Calculated properties

r²SCAN predicts that VMoCr2 (P4/mmm, #123) has a volume of 13.2 A^3/atom.
r²SCAN+U predicts that PuO(CO3) (P63/mmc) has a volume of 14.9 A^3/atom.